Formula & Space group & Case & experimental value & Functional & Calculated VBM–CBM gap [eV] \\
\hline
tetragonal Al1 Cu1 Ga4 Te8 & P4̄2m & - & - & DFT-HSE06 & 0.82 \\
trigonal Nb2 Pt2 Se5 Te3 & P3m1 & lattice parameters set to Ti₂Pt₂Se₅Te₃ values & - & OFR2 & 0.00 \\
rhombohedral Bi1 Cl6 Li2 Tl1 & R3̄ & at p = 1 GPa & - & DFT-HSE06 & 4.13 \\
Sc4O & Cmce & - & - & DFT (LDA) & 0.00 \\
rhombohedral F6 Sr1 V1 & R3̄m & AFM, alternating (101̄0) planes & - & DFT-HSE06 & 3.33 \\
cubic Cd1 Ni1 Pd1 Sc1 & P4̄3m & - & - & DFT-PBEsol & 0.00 \\
tetragonal Al3 Au4 La1 & P4/mmm & lattice parameters set to LaAu₄Ga₃ values & - & WC & 0.00 \\
tetragonal Al5 Co4 Hf1 & P4/mmm & - & - & DFT (LDA) & 0.00 \\
monoclinic Ca1 O4 Sn1 Zn2 & P2/m & - & - & DFT-r2SCAN & 0.55 \\
Co2AgAl4 & R-3m & spins alternating (11-20) planes & - & WC & 0.00 \\
Cs3SbO4 & Imm2 & on the lattice of Cs3BiO4 & - & DFT-HSE06 & 4.26 \\
hexagonal Ge1 Se1 & P6₃/mmc & at p = 0.5 GPa & Ge1 Se1 (orthorhombic, Pnma) at ambient pressure: band gap 1.16 eV & DFT-HSE06 & 0.00 \\
tetragonal In3 K2 & I4/mmm & - & - & GW (G0W0@PBE) & 0.51 \\
cubic Br6 In2 W1 & Fm3̄m & - & - & BEEF-vdW & 0.00 \\
scheelite-type YVO₄ & - & at p = 6 GPa & YVO4 (I41/amd) at ambient pressure: band gap 3.7 eV (host lattice of activated phosphor) & r2SCAN0 & 5.57 \\
trigonal Ni1 Pt2 Si3 Ti3 & P3m1 & +2% uniaxial deformation along [112̄0] & - & DFT-PBEsol & 0.85 \\